DFT results

r2SCAN+rVV10 predicts that hexagonal molybdenum disulfide (0001) on a molybdenum diselenide (0001) substrate has a work per unit area to separate the interface into two free surfaces of 0.376 J/m^2, a d<sub>min</sub> (film–substrate) of 3.62 Å and an interface dipole of 0.0665 eV. r2SCAN+rVV10 predicts that Im-3m Li(110) on Fm-3m Fe3Si(110) has a work per unit area to separate the interface into two free surfaces of 2.12 J/m^2, a d<sub>min</sub> (film–substrate) of 2.47 Å and a Φ(Li) − Φ(Fe<sub>3</sub>Si) of -1.47 eV. r2SCAN+rVV10 gives Fm-3m Ca(111) on Pm-3m LaSn3(111) a work per unit area to separate the interface into two free surfaces of 1.46 J/m^2, a d<sub>min</sub> (film–substrate) of 3.17 Å and a Φ(Ca) − Φ(LaSn<sub>3</sub>) of -0.565 eV. r2SCAN+rVV10 gives CaSnF<sub>6</sub>(01-12) on a tantalum(V) nitride (001) substrate a work per unit area to separate the interface into two free surfaces of 1.06 J/m^2, a d<sub>min</sub> (film–substrate) of 2.03 Å and an interface dipole of -0.150 eV. r2SCAN+rVV10 predicts that boron arsenide (110) on a Ca<sub>4</sub>Bi<sub>2</sub>O(001) substrate, fit 2 has a work per unit area to separate the interface into two free surfaces of 0.532 J/m^2, a d<sub>min</sub> (film–substrate) of 2.71 Å and an interface dipole of 1.25 eV. r2SCAN+rVV10 predicts that rubidium hexachloroplatinate (111) on a hexagonal molybdenum ditelluride (0001) substrate has a work per unit area to separate the interface into two free surfaces of 0.274 J/m^2, a d<sub>min</sub> (film–substrate) of 3.79 Å and an interface dipole of -0.0102 eV. r2SCAN+rVV10 predicts that Pmc21 AlGaN2(010) [wurtzite (10-10)] on P2/c MgWO4(010) has a work per unit area to separate the interface into two free surfaces of 1.57 J/m^2, a d<sub>min</sub> (film–substrate) of 2.02 Å and an interface dipole of 1.13 eV. r2SCAN+rVV10 gives tantalum pentoxide (100) on a Ca<sub>2</sub>Ga<sub>2</sub>O<sub>5</sub>(010) substrate a work per unit area to separate the interface into two free surfaces of 1.60 J/m^2, a d<sub>min</sub> (film–substrate) of 1.93 Å and an interface dipole of 1.25 eV. r2SCAN+rVV10 predicts that Sr<sub>3</sub>P<sub>4</sub>(010) on a calcium magnesium nitride (0001) substrate has a work per unit area to separate the interface into two free surfaces of 0.640 J/m^2, a d<sub>min</sub> (film–substrate) of 2.59 Å and an interface dipole of -0.0282 eV. r2SCAN+rVV10 predicts that Sc<sub>4</sub>C<sub>3</sub>(110) on a germanium(110) substrate has a work per unit area to separate the interface into two free surfaces of 2.67 J/m^2, a d<sub>min</sub> (film–substrate) of 1.97 Å and an interface dipole of -2.34 eV. r2SCAN+rVV10 gives magnesium niobate (110) on a SrSi<sub>6</sub>N<sub>8</sub>(010) substrate a work per unit area to separate the interface into two free surfaces of 1.51 J/m^2, a d<sub>min</sub> (film–substrate) of 1.66 Å and an interface dipole of -0.316 eV. r2SCAN+rVV10 gives cubic carbon(100) on a Ga<sub>2</sub>AsP(001) [zincblende (100)] substrate a work per unit area to separate the interface into two free surfaces of 3.58 J/m^2 and a d<sub>min</sub> (film–substrate) of 1.89 Å.